DFT results

β-N₄Si₃ (P6₃/m), Zn_Si, charge 0, spin 1, about Cs symmetry, nucleus: N with 2 Si at 1.66 to 1.67 Å and 1 Zn at 1.89 Å, 3.17 Å from the atom with the most spin, mean of 2 alike; HSE; a_iso(¹⁴N): 1.61 MHz; nitrogen-14 anisotropic hyperfine parameter (A∥ − a)/2: 1.02 MHz; ¹⁴N quadrupole coupling constant e²qQ/h: -1.53 MHz; asymmetry of the EFG tensor: 0.14; net unpaired spin inside the atomic Voronoi polyhedron: 0.045 electrons; PAW-sphere s spin population of the atom: 0.002 electrons
Si2N2O (Cmc21), Fe on Si's site, charge -1, spin 5/2, about C1 symmetry, nucleus: N with 2 Si at 1.67 to 1.68 Å and 1 Fe at 1.91 Å, 1.91 Å from the atom with the most spin; DD-PBE0 on HSE06 geometries; a_iso(¹⁴N): 5.66 MHz; nitrogen-14 anisotropic hyperfine parameter (A∥ − a)/2: 0.85 MHz; ¹⁴N quadrupole coupling constant e²qQ/h: -1.36 MHz; net unpaired spin inside the atomic Voronoi polyhedron: 0.156 electrons
wurtzite GaN (P63mc), O on N's site next to a vacancy of Ga, charge -1, spin 1/2, about C1 symmetry, nucleus: N with 4 Ga at 1.94 to 1.96 Å, 2.97 Å from the atom with the most spin; r2SCAN on HSE06 geometries (remark: in a test radical the isotropic part was over 25% off the all-electron value); a_iso(¹⁴N): 4.61 MHz; nitrogen-14 anisotropic hyperfine parameter (A∥ − a)/2: 2.10 MHz
wurtzite AlN (P6₃mc), Alᵢ, charge 0, spin 1/2, about Cs symmetry, nucleus: N with 4 Al at 1.85 to 1.90 Å, 3.65 Å from the atom with the most spin; DD-PBE0 on HSE06 geometries; a_iso(¹⁴N): 29.5 MHz; nitrogen-14 anisotropic hyperfine parameter (A∥ − a)/2: 2.66 MHz; ¹⁴N quadrupole coupling constant e²qQ/h: -0.40 MHz; net unpaired spin inside the atomic Voronoi polyhedron: 0.066 electrons
monoclinic HfO₂, Hᵢ-Nᵢ associate, charge -1, spin 1/2, about C1 symmetry, nucleus: N with 1 H at 1.01 Å and 3 Hf at 2.21 to 2.32 Å, part of the defect and with the most spin; r2SCAN on HSE06 geometries (remark: this charge is never the stable one; in a test radical the isotropic part was over 25% off the all-electron value); a_iso(¹⁴N): 42.7 MHz; nitrogen-14 anisotropic hyperfine parameter (A∥ − a)/2: 30.5 MHz
h-BN (P6₃/mmc), O_N, at the measured lattice, charge 0, spin 1/2, about Cs symmetry, nucleus: N with 3 B at 1.44 to 1.45 Å, 3.9 Å from the atom with the most spin, mean of 2 alike; DD-PBE0 on HSE06 geometries; a_iso(¹⁴N): 1.68 MHz; nitrogen-14 anisotropic hyperfine parameter (A∥ − a)/2: 0.23 MHz; ¹⁴N quadrupole coupling constant e²qQ/h: -0.08 MHz; net unpaired spin inside the atomic Voronoi polyhedron: 0.005 electrons
zincite (OZn), N_O-V_O associate, charge 0, spin 1/2, about Cs symmetry, nucleus: N with 4 Zn at 1.87 to 1.96 Å, part of the defect, 4.55 Å from the atom with the most spin; r2SCAN on HSE06 geometries (remark: this charge is never the stable one; in a test radical the isotropic part was over 25% off the all-electron value); a_iso(¹⁴N): 10.9 MHz; nitrogen-14 anisotropic hyperfine parameter (A∥ − a)/2: 3.79 MHz